DFT results

With HSE06 on r2SCAN+rVV10 geometries, we obtain for a free-standing (110) slab of tetragonal (P42/nmc) ZrO2 with 6 cation layers (hkl for a 3.6 × 3.6 × 5.2 Å cell, 1 O_ads (peroxo) per 26 Å² cell per side) (remark: not checked against measurements; the bare film is only metastable; it may have no barrier to the lower form; only metastable) an oxygen adsorption energy E_ads per adatom in the peroxo configuration, with respect to the clean film and O2 (exothermic if negative) of 0.028 eV and an IP − IP_bare (each from the bulk valence band edge and averaged over both faces) of 0.01 eV.